{"formula": "gaseous Zr(NMe2)3(OSiH3)", "case": "name: tris(dimethylamido)(siloxo)zirconium", "xc": "ωB97M-V without VV10//ωB97X-D3(BJ)", "remark": "not checked against measurements", "electronic contribution to the mean static polarizability [Å^3]": 26.7}
{"formula": "the aqueous cleavage of the Hf-N bond of HfF3-NHHf(OH)3 (a cluster model of the oxidised surface of a nitride of Hf) by HF with H3O⁺", "case": "3 further explicit waters, etchant at 1 mol/L, its parts already together, a path on which the metal first binds the new group", "xc": "LC-ωPBE-D3(BJ)/SMD//B3LYP-D4", "remark": "this method missed its lab check; includes the metal's uptake of water; the metal may hold too few waters; forms with a further bridge, which can be much lower, were left out", "G(reactant complex) − G(separated reactants) at 25 °C [kJ/mol]": -233.8, "Gibbs energy of activation Δ‡G for TS1 measured from the isolated reactants (formation of the Hf-F bond, 25 °C) [kJ/mol]": -199.2, "Gibbs free energy change from the separated reactants to the bond-intact intermediate bearing a new non-water ligand on the metal center at 25 °C [kJ/mol]": -266.6, "Gibbs free energy of TS2 (Hf–N bond cleavage) relative to the separated reactants at 25 °C [kJ/mol]": -210.7, "G(product complex) − G(separated reactants) at 25 °C [kJ/mol]": -348.2}
{"formula": "ordered Ga0.5Al0.5Sb", "sg": "P-4m2", "case": "point defect Ti_Ga, an ordered alloy", "xc": "hybrid DFT (HSE06)", "shortest Ti–Sb bond length, q = 0 [Å]": 2.72, "off-center displacement of Ti (charge state 0) [Å]": 0.04, "shortest Ti–Sb bond length, q = -1 [Å]": 2.74, "off-center displacement of Ti (charge state -1) [Å]": 0.01}
{"formula": "vanadium(III) nitride", "sg": "Fm-3m", "case": "in tension along [110], other stresses relaxed", "xc": "DFT (r2SCAN)", "remark": "in r2SCAN the structure is unstable, or nearly so, even before it's strained", "ΔV/V0 at 1% tensile strain [%]": 0.4, "ΔV/V0 at 2.5% tensile strain [%]": 1.0, "ΔV/V0 at 5% tensile strain [%]": 1.8, "ΔV/V0 at 7.5% tensile strain [%]": 2.2, "ΔV/V0 at 10% tensile strain [%]": 2.7, "ΔV/V0 at 12.5% tensile strain [%]": 3.4}
{"formula": "amorphous indium gallium zinc oxide with an atomic ratio of In:Ga:Zn = 2:3:1", "case": "Ga atom (neighbours O at 1.83, 1.84 and 1.85 Å; H at 1.62 Å; nearest metal Ga at 3.19 Å; 1.62 Å from the defect) at an O vacancy holding one H (charge +1; as H on metal; the missing O was bonded to 2 In and 2 Ga; nearest metals Ga at 1.9 Å, In at 2.3 Å, Ga at 2.5 Å, In at 2.8 Å and Ga at 3.6 Å)", "xc": "HSE06 ΔSCF on r2SCAN geometries", "remark": "not checked against measurements; a learned potential made the glass; without the cell's charged background, about 0.2 eV higher per unit of positive charge", "core-electron binding energy shift ΔCEBE of Ga 2p from the Ga mean in the defect-free film [eV]": -0.23}
{"formula": "OH(ad) → H(ad) + O(ad) on the Si-terminated tetragonal WSi2(112) slab pre-dosed with 14.5 O per nm²", "case": "1.24 nm² cell", "xc": "rev-vdW-DF2", "remark": "the layer has a lower arrangement that the search missed; the surface itself rearranges; the layer rearranges into a lower form than its reference; may include a further rebuilding of the surface", "O-H bond length in the transition state (breaking bond) [Å]": 1.34, "modulus of the imaginary harmonic frequency of the transition structure on a rigid slab [cm⁻¹]": 1143, "net Bader charge of the adsorbate at the transition state [e]": -1.33, "ZPE difference between transition state and initial state [eV]": -0.16}
{"formula": "Al(111) (clean surface)", "case": "ordered monolayer of the phosphonic acid C18H39O3P (R-PO(OH)2 → RPO3H* + ½ H2, R = octadecyl), 4.84 molecules per nm², 1 per cell", "xc": "rev-vdW-DF2", "remark": "this kind of calculation missed its lab check; such tilts were far too large", "chain tilt angle from the surface normal [deg]": 35}
{"formula": "m-hafnium(IV) oxide", "case": "Nb_Hf–Si_Hf complex, charge -2, spin 1/2, about C1 symmetry", "xc": "PBEsol on HSE06 geometries", "remark": "may be spin-contaminated", "net spin magnetization summed over all Hf sites [electrons]": 0.09, "net spin magnetization summed over all Nb sites [electrons]": 1.32, "net spin magnetization summed over all O sites [electrons]": 0.12, "net spin magnetization summed over all Si sites [electrons]": -0.52}
{"formula": "beta-Ga2O3", "sg": "C2/m", "case": "Li on Ga's site next to interstitial H, charge 0, spin 1/2, on the Ga site with 4 O at a mean 1.84 Å, about C1 symmetry, nucleus: Ga with 4 O at 1.82 to 1.86 Å, 3.3 Å from the atom with the most spin", "xc": "hybrid DFT (HSE06)", "remark": "the isotropic part lacks core polarization", "smallest-magnitude principal value of the ⁶⁹Ga hyperfine tensor [MHz]": -15.1, "⁶⁹Ga principal hyperfine coupling constant (second largest in magnitude) [MHz]": -16.4, "gallium-69 hyperfine parameter along the principal axis of strongest coupling [MHz]": -16.7}
{"formula": "elemental iron", "sg": "Im-3m", "case": "in shear on (123) along [-1-11], other stresses relaxed", "xc": "DFT-PBEsol", "stored elastic energy under 18.7% shear deformation [meV/atom]": 74.8, "stored elastic energy under 21% shear deformation [meV/atom]": 88.6, "stored elastic energy under 24.5% shear deformation [meV/atom]": 108.3}
{"formula": "cyclo[CH(SiI2)CHCHCHCH](ads) → cyclo[CH(SiI)CHCHCHCH](ads) + I(ads) on Si-terminated ZrSi2(021), axes ordered c < a < b", "xc": "optB88-vdW//rev-vdW-DF2", "remark": "the same calculation in rev-vdW-DF2 missed its lab check; the saddle is mainly another motion than the bond's breaking", "Ea from the adsorbed reactant [eV]": 0.13}
{"formula": "3C-carborundum", "case": "C_Si–P_Si complex, 3C polytype, charge +1, Cs symmetry, local vibrational mode: the 5th highest of 6, mostly of atoms other than the defect's C and P, in a phonon gap", "xc": "DFT (r2SCAN)", "remark": "its lab check passed, but had no case like this", "¹²C→¹³C isotope shift of the harmonic frequency for the defect's C atom [cm⁻¹]": -2.2, "harmonic isotopic shift Δν relative to ¹²C on ¹³C labeling of a single site 1.67 Å from the C of the defect [cm⁻¹]": -9.4}
{"formula": "ordered Hf0.5Zr0.5O2", "sg": "Pc", "case": "N_O–Ti_Hf complex, an ordered alloy, in its lowest form at each charge", "xc": "hybrid DFT (HSE06)", "remark": "not checked against measurements", "ΔEf (q = +3, EF = E_VBM) at a hydrostatic volume change ΔV/V0 = -1.5% [meV]": 20, "ΔEf (q = +3, EF = E_VBM) at a hydrostatic volume change ΔV/V0 = +1.5% [meV]": -44, "E_form(ε_biax = -2%) − E_form(ε_biax = 0), (001) plane, q = +3, EF = EV [meV]": 9, "E_form(ε_biax = +2%) − E_form(ε_biax = 0), (001) plane, q = +3, EF = EV [meV]": -105, "change in defect formation energy at -1% strain under uniaxial stress along [100], charge state +3, Fermi level at the VBM [meV]": 24, "change in defect formation energy at +1% strain under uniaxial stress along [100], charge state +3, Fermi level at the VBM [meV]": -27}
{"formula": "zincblende Si0.5Ge0.5", "case": "point defect Nb_Si, an ordered alloy, in its lowest form at each charge", "xc": "DD-r2SCAN", "remark": "not checked against measurements", "(1+/0) defect level above the top of the valence band [eV]": 0.00, "pressure coefficient of ε(+1/0) − EV [meV/GPa]": 53, "linear pressure coefficient of E_CBM − ε(+1/0) [meV/GPa]": -70}
{"formula": "a shorted capacitor of polar (Pca21) Hf0.5Zr0.5O2 (001) between Pt(110) electrodes", "case": "8 cation planes thick, ordered alloy, fcc Pt strained to fit the film, abrupt single-domain model, polarization counted from cubic fluorite", "xc": "TASK on r2SCAN+rVV10 geometries", "remark": "the same calculation in HSE06 missed its lab check; the electrode is strained by up to 5.7%; an electrode reconstructed", "φBp at the interface where P points from the film into the electrode [eV]": 1.54}
{"formula": "SiICH3* on Si-terminated HfSi(210) (cell axes b < c < a)", "xc": "RPBE//rev-vdW-DF2", "remark": "the same calculation in rev-vdW-DF2 missed its lab check", "formation energy w.r.t. CH4(g) + SiH4(g) + HI(g) + H2(g) [eV]": -0.80}
{"formula": "decomposition of SiCl3I* into SiCl2I* and Cl* over Ni/Si-terminated NiSi(010) (lattice constants ordered b < a < c)", "xc": "RPBE//rev-vdW-DF2", "remark": "not checked against measurements", "reaction energy relative to isolated adsorbed species, without coadsorbate interactions [eV]": -1.00}
{"formula": "fluorinated anatase TiO2(001), with 4.7 terminal F per nm²", "case": "etch step HCl(g) → Cl (on 1 Ti) + H (on 1 O), with the surface's Ti-F formed (HCl splitting its H-Cl bond, starting over Ti and O), 1.28 nm² cell", "xc": "ωB97M-V//r2SCAN+rVV10", "remark": "not checked against measurements; other bonds change too", "energy of reaction ΔEr for the same dissociation to the most energetically favorable product found (referenced to separated reactants, bonding not necessarily as written) [eV]": -0.70}
{"formula": "non-crystalline In-Ga oxide of metal composition In:Ga = 1:5", "case": "O atom (bonded to 1 In and 2 Ga at 1.83 to 2.16 Å), defect-free, quenched sample 8", "xc": "LAK on r2SCAN geometries", "remark": "such values missed their lab check; a learned potential made the glass", "oxygen-17 quadrupolar coupling C_Q [MHz]": 5.45}
{"formula": "Ce-doped antipolar orthorhombic Pbca HfO2 with 12.5% of the cation sites occupied by Ce", "case": "clamped to the polar phase's (111) plane at 0% biaxial strain, in its own lowest orientation, one quasi-random Hf28Ce4O64 cell", "xc": "r2SCAN+rVV10", "average effective coordination number of Ce": 6.8, "average bond length lav of Ce [Å]": 2.268, "average effective coordination number of Hf": 6.8, "average bond length lav of Hf [Å]": 2.141, "average effective coordination number of O": 3.4, "average bond length lav of O [Å]": 2.151}
{"formula": "carbon", "sg": "Fd-3m", "case": "O_C–S_C complex, charge +1, spin 1/2, about Cs symmetry, nucleus: C with 4 C at 1.54 to 1.55 Å, 2.51 Å from the atom with the most spin, mean of 2 alike", "xc": "DD-PBE0 on HSE06 geometries", "¹³C isotropic hyperfine parameter a_iso [MHz]": 14.9, "axial component b of the carbon-13 hyperfine tensor (A∥ = a + 2b) [MHz]": 1.44, "net spin within the atom's Voronoi cell [electrons]": 0.010}
{"formula": "an extra B atom in amorphous TiB2", "case": "relaxed from the largest voids, mean over sites", "xc": "DFT (r2SCAN)", "remark": "a learned potential made the glass", "q_Bader(B) at the lowest-barrier saddle point [e]": -0.66, "Bader volume of B at the transition state of the easiest hop [Å^3]": 9.2, "local magnetic moment of B at the transition state of the lowest-barrier jump [Bohr magnetons]": 0, "nearest-neighbour distance of B at the saddle point of the lowest-barrier hop [Å]": 1.70}
{"formula": "reaction Co(acac)3* → Co(CH3C(O)CHC(CH2)O)(acac)2* + H* on Co/Si-terminated CoSi(100) precovered with 2.6 CH3 per nm²", "case": "1.56 nm² cell, acac: acetylacetonate", "xc": "harmonic transition-state theory on r2SCAN+rVV10//rev-vdW-DF2", "remark": "the same calculation in rev-vdW-DF2 missed its lab check on clean surfaces' barriers; the slab's lower magnetic state isn't used; may be too fast, as any rise to the separated fragments isn't counted", "log₁₀ of the forward rate constant kf (s⁻¹) at 200 °C": 7.2, "log₁₀ of the forward rate constant kf (s⁻¹) at 300 °C": 8.1, "log₁₀ of the forward rate constant kf (s⁻¹) at 400 °C": 8.7}
{"formula": "non-crystalline Ga-Zn oxide of metal composition Ga:Zn = 1:5", "case": "O atom (bonded to 4 Zn; 3.26 Å from the defect) at an O vacancy holding two H (charge +2; as one H on metal and a hydroxyl; the missing O was bonded to 4 Zn; nearest metals Zn at 1.9 Å, Zn at 2.0 Å, Zn at 2.4 Å, Zn at 2.7 Å and Zn at 3.5 Å)", "xc": "DFT (r2SCAN)", "remark": "such values missed their lab check; a learned potential made the glass", "oxygen-17 quadrupolar coupling C_Q [MHz]": -2.02, "quadrupolar asymmetry": 0.72}